Calculations on (001)-oriented polar orthorhombic Hf0.5Zr0.5O2 (space group Pca2_1) between short-circuited (110)-oriented tungsten electrodes (8 cation planes thick, ordered alloy, bcc W strained to fit the film, abrupt single-domain model, polarization counted from cubic fluorite, with Zr in place of all the outermost cations at its top interface, at the bottom electrode) with PBEsol with a finer k-mesh on r2SCAN+rVV10 geometries (remark: the same calculation in r2SCAN+rVV10 missed its lab check; includes any change in the interface's bonding) yield a switching-induced shift of the electron injection barrier (P away from minus toward the electrode) of -0.44 eV.

With DD-r2SCAN, we obtain for a complex of Mg at the Al position and Sr at the La position (Mg_Al–Sr_La) in rhombohedral LaAlO3 (#167) (in its lowest form at each charge) (remark: rough, as the host's stress is far from linear; the pair may not be bound; not checked against measurements) a lowest principal elastic dipole moment at charge -2 and E_F = E_v (positive sign: defect expands the lattice) of 8.9 eV, an elastic dipole P_mid (intermediate eigenvalue, positive for outward expansion of the crystal), charge -2, E_F = VBM of 10.7 eV and a P_1 in the -2 charge state for E_F = E_v (elastic dipole principal values ordered P_1 ≥ P_2 ≥ P_3, positive for dilatation of the crystal) of 11.4 eV.

With DD-PBE0, we obtain for a-Ga2O3 with interstitial O (mean over sites) (remark: a learned potential made the glass; not checked against measurements; a lower hop is often missed) a lowest single-hop barrier (charge -2, the spare oxide ion moves on) of 1.02 eV.

With ωB97M-V//ωB97X-D3(BJ), we obtain for the gas-phase reaction MoO2(CH3O)Br + CH3OH → MoO2(CH3O)2 + HBr (remark: this method missed its lab check on activation energies) an enthalpy of activation at 298 K (singlet pathway, from separated reactants) of 24.4 kJ mol⁻¹.

Calculations on Co at the B position (Co_B) in BN (#216) (neutral, 2 unpaired electrons, 1e20 defects/cm³) with PBEsol (partly with r2SCAN force constants) + T-matrix and Boltzmann transport (remark: the same calculation in r2SCAN missed its lab check; leaves out scattering by the defect's spin or reorientation; rough, as its electronic state depends on the k-points; the force constants are rough; sensitive to a small gap between the defect's levels) yield a thermal conductivity (lattice part, 200 K) of 471 W/(m·K), a thermal conductivity (lattice part, 400 K) of 282 W/(m·K) and a thermal conductivity (lattice part, 600 K) of 244 W/(m·K).

Calculations on tungsten-doped cubic SrTiO3 (space group Pm-3m), 6.25% Ti-site substitution, 1.0×10²¹ cm⁻³ (periodic array of neutral dopants, at the undoped r2SCAN lattice, no spin-orbit coupling) with TASK on r2SCAN geometries (remark: the same calculation in HSE06 missed its lab check) yield a calculated bandgap shift upon doping, measured between the host-like band edges of 0.086 eV.

Calculations on perovskite (BaTiO3)_8 containing 1 Ba-site La and 1 Ti-site Ga (one quasi-random cell, stress-free) with PBEsol (remark: not checked against measurements) yield an energy of formation from the perovskites, 0.875 BaTiO3 + 0.125 LaGaO3 of 20.6 meV per formula unit.

Calculations on the ligand transfer F* + BCl3 → Cl* + BFCl2, which hands Cl to a top Al atom (originally bonded to 6 F) on α-AlF3(01-12) at its sixfold site (1.92 nm² cell) with rev-vdW-DF2//r2SCAN+rVV10 (remark: not checked against measurements) yield an adsorption energy of the unreacted molecule (negative = exothermic) of -0.80 eV, an energy of reaction between the separated reactants and the separated products of -0.21 eV, an energy of the adsorbed products relative to the separated reactants, before desorption of -0.63 eV and a product desorption energy of 0.42 eV.

Calculations on the band of the symmetric Pt-C stretch of CH3 bonded to Pt (one mode per cell) at the reacting site after the step Pt(MeCp)Me3 → C9H15Pt* + H* (Pt(MeCp)Me3 dissociates at a C-H bond of the ring's methyl) on bare Ir(111) (1.0 nm² cell) with rev-vdW-DF2 (remark: the product may have lower forms) yield an average length of the stretching bonds of 2.058 Å.

With HSE06, we obtain for a complex of N at the O position and the O vacancy (N_O–V_O) in rutile GeO2 (charge 0, spin 1/2, about C2v symmetry) (remark: this charge is never the stable one) a total spin population on the Ge atoms of 0.55 electrons, a total spin population on the N atoms of 0.07 electrons and a total spin population on the O atoms of 0.37 electrons.

With DD-PBE0 on HSE06 geometries, we obtain for Nb on Hf's site next to a vacancy of O in monoclinic HfO2 (P21/c) (charge -2, spin 1/2, on the O site with 4 Hf at a mean 2.20 Å, about C1 symmetry, nucleus: Hf with 6 O at 2.10 to 2.22 Å, 3.09 Å from the atom with the most spin) (remark: hardly checked against measurements for such a metal; the isotropic part lacks core polarization) a ¹⁷⁷Hf isotropic hyperfine parameter a_iso of 20.0 MHz and a ¹⁷⁷Hf anisotropic hyperfine parameter b (A∥ = a + 2b) of -2.40 MHz.

With LAK ΔSCF on r2SCAN geometries, we obtain for an O atom (neighbours Ga at 1.86 Å (which has 4 O), Ga at 1.95 Å (6 O), In at 2.09 Å (6 O); 2.39 Å from the defect) at interstitial H (charge -1; as H on metal; nearest metals Ga at 1.5 Å, In at 2.0 Å, In at 2.8 Å, Ga at 3.1 Å and In at 3.5 Å) in a-InGaO (In:Ga = 1:1) (remark: not checked against measurements; a learned potential made the glass; usually not the lowest form at this charge; without the cell's charged background, about 0.2 eV higher per unit of positive charge) an oxygen 1s core-level binding energy minus its mean value in the film without defects of -0.69 eV.

Calculations on an In atom (bonded to 6 O; 3.91 Å from the defect) at an O vacancy holding one H (charge +1; as H on metal; the missing O was bonded to 1 In, 1 Ga and 1 Zn; nearest metals Zn at 1.8 Å, In at 2.0 Å, Ga at 2.5 Å, Ga at 3.3 Å and In at 3.7 Å) in InGaZnO4 quenched into the amorphous state at 3 K ps⁻¹ with HSE06 on r2SCAN geometries (remark: such values missed their lab check, which had only other elements; a learned potential made the glass; the sign means little, as η is near 1) yield an indium-115 quadrupolar coupling C_Q of 85 MHz.

With PBE0-D3(BJ) on r2SCAN+rVV10 geometries, we obtain for one H2O molecule in non-crystalline La2Hf2O7 (at one cell's lowest site, centred 2.39 Å from the nearest atom of the undisturbed glass, closest contact H to O 1.41 Å) (remark: not checked against measurements; a learned potential made the glass; for the intact gas, which may also react with the glass; a lower site may be missing) a dissolution energy (referenced to the free gas, negative if favorable) of -0.51 eV.

With r2SCAN molecular dynamics, we obtain for one impact of a neutral 50 eV Ar atom on clean W(110) surface (incident at 55° from the normal, on a line that passes 1.28 Å from W at the top and 1.59 Å from W at the top, slab at 0 K, depths below the host's highest atom, negative above it) (remark: one trajectory, not a mean) a potential energy gain after 26 fs of 2.27 eV, a potential energy gain after 30.4 fs of 8.76 eV, a potential energy gain after 33.3 fs of 13.79 eV, a potential energy gain after 44.7 fs of 4.24 eV, a potential energy gain after 62.7 fs of 3.12 eV and a potential energy gain after 84.8 fs of 3.07 eV.

Calculations on the gas-phase insertion MoOCl3 + SiF2 → MoO(SiClF2)Cl2 with PBE0-D3(BJ)//ωB97X-D3(BJ) (remark: the same calculation in ωB97M-V missed its lab check on activation energies) yield a doublet-path TS enthalpy at 298 K, elementary step 2 of 2, from separated reactants of -124.6 kJ mol⁻¹.

Calculations on Si on Hf's site next to W on Hf's site in HfZrO4 (Pc) (polar orthorhombic phase, Hf and Zr in alternate (001) planes, charge 0, spin 1, about C1 symmetry, nucleus: Si with 4 O at 1.65 to 1.70 Å, part of the defect, 4.15 Å from the atom with the most spin) with HSE06 (remark: the isotropic part lacks core polarization) yield a ²⁹Si A-tensor principal component of least magnitude of -0.17 MHz, a ²⁹Si principal hyperfine coupling constant (intermediate in magnitude) of -0.22 MHz and a silicon-29 hyperfine interaction along the principal axis of strongest coupling of -0.96 MHz.

With RPBE on rescaled PBEsol geometries, we obtain for the (553) surface of Pt (Fm-3m) (unreconstructed, vicinal to (111)) (remark: not checked against measurements) a surface energy γ of 1.35 J/m2. Measurements on Pt (Fm-3m) find a mean surface energy of 2.28 J/m² (solid at melting point).

Calculations on the reactant complex of the gas-phase ligand exchange ReF6 + TiCl4 → ReClF5 + TiCl3F (doublet) with r2SCAN-D4//ωB97X-D3(BJ) (remark: not checked against measurements; strong spin-orbit coupling is left out) yield a H_rel (298 K, separated reactants as zero) of -8.1 kJ mol⁻¹.

With PBEsol on r2SCAN geometries, we obtain for the recoil ejection of Mg from the surface of MgO(100) with 2 F substituted for each O at 5.7 per nm², from the bare surface (kick along the outward normal to the Mg atom, which has 1 Mg-O and 4 Mg-F bonds to the surface and lies 0.16 Å below the highest atom, 1.41 nm² cell at 0 K) (remark: not checked against measurements) a vertical dissociation energy for removing a neutral magnesium atom at fixed geometry of 11.26 eV.

Calculations on Si-Si cleavage by OH⁻(aq) in silicon modeled as the SiH3-SiH3 cluster (no further explicit waters, etchant at 1 mol/L, associative path) with PBE0-D3(BJ)/SMD//B3LYP-D4 (remark: this method missed its lab check; with so few waters the separated reactants lie too high, so the etchant seems too reactive) yield a free energy of the pre-reaction complex with respect to the isolated reactants at 25 °C of 14.9 kJ mol⁻¹, a ΔG(INT1, adduct) at 25 °C relative to separated reactants of -19.4 kJ mol⁻¹, a relative free energy of the bond-cleaved second intermediate bearing a new group on its center (25 °C, sum of isolated reactants set to zero) of -30.6 kJ mol⁻¹, a ΔG(TS3, H transfer) vs. separated reactants at 25 °C of -25.3 kJ mol⁻¹ and a Gibbs free energy change from the separated reactants to the product complex at 25 °C of -82.9 kJ mol⁻¹.

With PBE0-D3(BJ)//ωB97X-D3(BJ), we obtain for the gas-phase dissociation Co(acac)(CO) → Co(acac) + CO (acac: acetylacetonato) (remark: not checked against measurements) a dissociation energy at 0 K of 1.95 eV.

Calculations on a freestanding (111)-oriented HfO2 thin film 6 cation layers thick, cut from the ferroelectric orthorhombic Pca2_1 phase (polar axis c, with 1 × (OH⁻ added on the positive face and H⁺ added on the negative face), doped with 1 La for Hf and 1 interstitial H per 45 Å² cell, dopants in the outermost cation layer at the polarization's positive face) with r2SCAN+rVV10 (remark: not checked against measurements; includes a lasting rearrangement of the host) yield an average change in bond vectors upon doping, cation layer 1 counted from the polarization-positive face of 0.36 Å, an average change in bond vectors upon doping, cation layer 2 counted from the polarization-positive face of 0.08 Å, an average change in bond vectors upon doping, cation layer 3 counted from the polarization-positive face of 0.02 Å, an average change in bond vectors upon doping, cation layer 4 counted from the polarization-positive face of 0.00 Å, an average change in bond vectors upon doping, cation layer 5 counted from the polarization-positive face of 0.00 Å and an average change in bond vectors upon doping, cation layer 6 counted from the polarization-positive face of 0.00 Å.

With harmonic transition-state theory on optB88-vdW//rev-vdW-DF2, we obtain for the H2O* → OH* + H* step on the (211) facet of Rh precovered with 1.7 hfac per nm² (1.78 nm² cell, hfac: hexafluoroacetylacetonate) (remark: the same calculation in rev-vdW-DF2 missed its lab check on clean surfaces' barriers; the layer rearranges into a lower form than its reference; the layer has a lower arrangement that the search missed; counts from the reactant's rearranged layer; the search may have missed a lower arrangement of the layer) a base-10 logarithm of the forward reaction rate constant in s⁻¹ at 200 °C of 3.1, a base-10 logarithm of the forward reaction rate constant in s⁻¹ at 300 °C of 4.8 and a base-10 logarithm of the forward reaction rate constant in s⁻¹ at 400 °C of 6.1.

With r2SCAN, we obtain for an In atom (neighbours O at 2.07, 2.12, 2.15 and 2.16 Å; H at 1.89 Å; nearest metal In at 3.30 Å; 1.9 Å from the defect) at an O vacancy holding one H (charge -1; as H on metal; the missing O was bonded to 3 In and 1 Ga; nearest metals In at 1.8 Å, Ga at 1.9 Å, In at 2.4 Å, In at 2.8 Å and In at 3.4 Å) in a-InGaZnO (In:Ga:Zn = 10:1:1) (remark: not checked against measurements; a learned potential made the glass; it may ionize in a larger cell; metals trap two of the electrons, and in HSE06 such forms are almost never as stable as charge +1; without the cell's charged background, about 0.2 eV higher per unit of positive charge; with the core hole its sign may differ) an initial-state In 1s core-level shift (CLS) from the mean In binding energy in the defect-free film of 0.01 eV and an initial-state In 1s core-level binding energy shift relative to the same atom in the defect-free structure of 0.03 eV.

Calculations on the reaction Zn-O + H2 → Zn-H + H-O of one molecule with one Zn-O bond in non-crystalline Zn2SiO4 (at one 2.01 Å bond picked for a low product, with the attacked Zn bonded to 5 O, and the leaving O to 1 Si and 2 Zn at angles of 95° and 140° to the bond, before the molecule comes) with r2SCAN+rVV10 (remark: a learned potential made the glass) yield a q_Bader(attacked Zn) of 1.39 e and a QTAIM charge of the leaving O atom of -1.48 e.

Calculations on a C atom (in C12H27HfO3; bonded to O and 3 C; one of 3 alike) of reacted Hf(OtBu)4 (split into C12H27HfO3 (on O) and C4H9O (on Mo)) on Mo(110) with one threefold-site O atom per two top-layer Mo atoms (2×1 periodicity) (coverage 0.55 per nm²) with r2SCAN on r2SCAN+rVV10 geometries (remark: other products may be lower) yield a Bader charge on C in the ground state of 0.58 e, a Bader charge of C with the core hole (hole charge included) of -0.50 e, an adsorbate's uptake of Bader electrons in response to core ionisation (overstates the charge transfer) of 0.31 and an initial-state C 1s CLS range over like atoms (max − min) of 0.29 eV.

With HISS, we obtain for a Ge dangling bond (backed by two Si and one Ge) with added OH near the interface of SiO2 on relaxed Si0.5Ge0.5(001) (0.5 Å into the Si0.5Ge0.5 from interface 2) (remark: one site in one model; the site was built around H, so may be tight; a lower structure may be missing; the passivant doesn't stay bonded at the defect; the defect moves or rebonds away from this site; its rebonding leaves an atom further out short of a bond; its depth differs with its charge; not checked against measurements) an E_bind (>0 = bound) relative to free OH•, charge -1 before and after of 2.41 eV.

With r2SCAN, we obtain for an O atom (bonded to 2 In and 1 Ga; 3.85 Å from the defect) at an O vacancy holding two H (charge 0; as two H on metals; the missing O was bonded to 1 In and 2 Ga; nearest metals Ga at 2.0 Å, Ga at 2.2 Å, In at 2.3 Å, Ga at 2.8 Å and Ga at 3.5 Å) in a-InGaO (In:Ga = 1:2) (remark: not checked against measurements; a learned potential made the glass; with the core hole its sign may differ) an initial-state O 1s core-level shift (CLS) from the mean O binding energy in the defect-free film of -0.46 eV and an initial-state O 1s core-level binding energy shift relative to the same atom in the defect-free structure of 0.13 eV.

With RPBE//rev-vdW-DF2, we obtain for the reaction SiH4* → SiH3* + H* on Si-terminated CoSi2(111) precovered with 2.7 Me-amd per nm² (1.49 nm² cell, Me-amd: N,N'-dimethylacetamidinate) (remark: the layer has a lower arrangement that the search missed; counts from the reactant's rearranged layer) a transition-state level on the energy profile, with the gas-phase reactant as zero of 1.45 eV.

With r2SCAN + one-dimensional multiphonon theory with HSE06 coupling, we obtain for Cr at the Ti position (Cr_Ti) in rutile TiO2 (#136) (net spin 0 μB at charge +2 and 1 μB at charge +1) (remark: a lower electronic state was found; depends on the cell's size; the host also self-traps holes; other routes probably dominate; such values missed their lab check badly, and real capture can be far faster) a hole capture cross section by direct multiphonon emission at 300 K for the defect in charge state +1 of 1.5e-19 cm².

With DD-RSH-CAM, we obtain for vanadium (V, which isn't a vacancy) on Nb's site in B-Nb2O5 (C2/c) (remark: this charge state isn't settled) a distance between V and its nearest neighbor O in the 0 charge state of 1.59 Å, a distance of the V atom from the lattice site, charge 0 of 0.03 Å, a distance between V and its nearest neighbor O in the -1 charge state of 1.63 Å, a distance of the V atom from the lattice site, charge -1 of 0.10 Å, a distance between V and its nearest neighbor O in the -2 charge state of 1.92 Å and a distance of the V atom from the lattice site, charge -2 of 0.17 Å.